Simulation summary

rutile TiO2 [P42/mnm], Ga on Ti's site, charge 0, spin 1/2, about C1 symmetry, nucleus: O with 3 Ti at 1.92 to 2.01 Å, 2.74 Å from the atom with the most spin, mean of 2 alike; DD-PBE0 on HSE06 geometries; isotropic ¹⁷O hyperfine coupling a -2.83 MHz; axial ¹⁷O hyperfine coupling b (A∥ = a + 2b) -4.35 MHz; quadrupole coupling eQVzz/h of ¹⁷O 1.44 MHz; net spin on the atom (in its Voronoi cell) 0.024 electrons
quartz (silica) [P3221], pair made of a hydrogen interstitial and silicon-site phosphorus, charge -1, spin 1/2, about C1 symmetry, nucleus: O with 1 Si at 1.59 Å and 1 P at 1.73 Å, 1.73 Å from the atom with the most spin; PBEsol on HSE06 geometries (remark: this charge is never the stable one); isotropic ¹⁷O hyperfine coupling a -32.3 MHz; axial ¹⁷O hyperfine coupling b (A∥ = a + 2b) -14.0 MHz; quadrupole coupling eQVzz/h of ¹⁷O -5.15 MHz; net spin on the atom (in its Voronoi cell) 0.091 electrons
m-hafnium oxide, iron interstitial, charge +1, spin 3/2, about Ci symmetry, nucleus: O with 1 Fe at 2.04 Å and 3 Hf at 2.12 to 2.16 Å, 2.04 Å from the atom with the most spin, mean of 2 alike; r2SCAN on HSE06 geometries (remark: in a test radical the isotropic part was over 25% off the all-electron value); isotropic ¹⁷O hyperfine coupling a -13.2 MHz; axial ¹⁷O hyperfine coupling b (A∥ = a + 2b) -2.08 MHz
monoclinic HfZrO4 (HZO) [Pc], oxygen–hafnium divacancy, polar orthorhombic phase, Hf and Zr in alternate (001) planes, charge -1, spin 1/2, on the O site with 2 Hf and 1 Zr at a mean 2.11 Å, about C1 symmetry, nucleus: O with 1 Hf at 2.09 Å and 2 Zr at 2.10 to 2.12 Å, 2.72 Å from the atom with the most spin; DD-PBE0 on HSE06 geometries (remark: this charge is never the stable one); isotropic ¹⁷O hyperfine coupling a -4.83 MHz; axial ¹⁷O hyperfine coupling b (A∥ = a + 2b) -3.50 MHz; quadrupole coupling eQVzz/h of ¹⁷O 1.29 MHz; net spin on the atom (in its Voronoi cell) 0.019 electrons
B4 zinc oxide, zinc-site gold, charge +2, spin 1/2, about Cs symmetry, nucleus: O with 4 Zn at 1.94 to 1.98 Å, 3.09 Å from the atom with the most spin, mean of 2 alike; r2SCAN on HSE06 geometries (remark: in a test radical the isotropic part was over 25% off the all-electron value); isotropic ¹⁷O hyperfine coupling a -5.96 MHz; axial ¹⁷O hyperfine coupling b (A∥ = a + 2b) -6.59 MHz
monoclinic zirconia, native oxygen interstitial, charge +1, spin 1/2, about C1 symmetry, nucleus: O with 1 O at 1.36 Å and 3 Zr at 2.20 to 2.38 Å, 1.36 Å from the atom with the most spin; PBEsol on HSE06 geometries (remark: this charge is never the stable one); isotropic ¹⁷O hyperfine coupling a -9.75 MHz; axial ¹⁷O hyperfine coupling b (A∥ = a + 2b) -31.2 MHz; quadrupole coupling eQVzz/h of ¹⁷O -14.3 MHz; net spin on the atom (in its Voronoi cell) 0.171 electrons
α-alumina, aluminum-site antimony, charge -3, spin 1/2, about C1 symmetry, nucleus: O with 4 Al at 1.86 to 2.06 Å, 2.92 Å from the atom with the most spin; r2SCAN on HSE06 geometries (remark: this charge is never the stable one; in a test radical the isotropic part was over 25% off the all-electron value); isotropic ¹⁷O hyperfine coupling a -42.4 MHz; axial ¹⁷O hyperfine coupling b (A∥ = a + 2b) -6.34 MHz
bixbyite indium oxide, indium-site zinc, charge +1, spin 1, on the In site with 6 O at a mean 2.19 Å, about C2 symmetry, nucleus: O with 4 In at 2.14 to 2.29 Å, 2.66 Å from the atom with the most spin, mean of 2 alike; DD-PBE0 on HSE06 geometries (remark: a lower, rearranged state exists); isotropic ¹⁷O hyperfine coupling a -6.35 MHz; axial ¹⁷O hyperfine coupling b (A∥ = a + 2b) -8.74 MHz; quadrupole coupling eQVzz/h of ¹⁷O -1.42 MHz; net spin on the atom (in its Voronoi cell) 0.099 electrons
tetragonal HfSiO4 (hafnium silicate) [I41/amd], silicon antisite on the hafnium site, charge +1, spin 1/2, about C1 symmetry, nucleus: O with 1 Si at 1.63 Å and 2 Hf at 2.13 to 2.23 Å, 2.67 Å from the atom with the most spin; DD-PBE0 on HSE06 geometries (remark: a lower, rearranged state exists); isotropic ¹⁷O hyperfine coupling a -5.51 MHz; axial ¹⁷O hyperfine coupling b (A∥ = a + 2b) -7.01 MHz; quadrupole coupling eQVzz/h of ¹⁷O -2.59 MHz; net spin on the atom (in its Voronoi cell) 0.037 electrons
orthorhombic Si2N2O (disilicon dinitride oxide) [Cmc21], pair made of a hydrogen interstitial and a nitrogen vacancy defect, charge +1, spin 1/2, about C1 symmetry, nucleus: O with 2 Si at 1.60 to 1.66 Å, 1.6 Å from the atom with the most spin; HSE06 (remark: this charge is never the stable one); isotropic ¹⁷O hyperfine coupling a -53.4 MHz; axial ¹⁷O hyperfine coupling b (A∥ = a + 2b) -4.68 MHz; quadrupole coupling eQVzz/h of ¹⁷O -5.53 MHz; field-gradient asymmetry η 0.24; net spin on the atom (in its Voronoi cell) 0.035 electrons; net s spin on the atom (in its PAW sphere) 0.006 electrons
rutile SnO2 [P42/mnm], N on O's site next to interstitial H, charge +1, spin 1/2, about Cs symmetry, nucleus: O with 3 Sn at 2.07 to 2.09 Å and 1 H at 2.32 Å, 2.92 Å from the atom with the most spin, mean of 2 alike; HSE06 (remark: a lower, rearranged state exists); isotropic ¹⁷O hyperfine coupling a -3.00 MHz; axial ¹⁷O hyperfine coupling b (A∥ = a + 2b) -2.66 MHz; quadrupole coupling eQVzz/h of ¹⁷O 6.45 MHz; field-gradient asymmetry η 0.17; net spin on the atom (in its Voronoi cell) 0.013 electrons; net p spin on the atom (in its PAW sphere) 0.011 electrons
β-gallium oxide [C2/m], pair made of oxygen-site nitrogen and oxygen-site nitrogen, charge -1, spin 1/2, on the O site with 3 Ga at a mean 1.87 Å and the O site with 3 Ga at a mean 1.87 Å, about C2h symmetry, nucleus: O with 3 Ga at 1.82 to 1.94 Å, 3.07 Å from the atom with the most spin, mean of 4 alike; DD-PBE0 on HSE06 geometries (remark: this charge is never the stable one); isotropic ¹⁷O hyperfine coupling a 1.13 MHz; axial ¹⁷O hyperfine coupling b (A∥ = a + 2b) 0.10 MHz; quadrupole coupling eQVzz/h of ¹⁷O 6.57 MHz; net spin on the atom (in its Voronoi cell) -0.001 electrons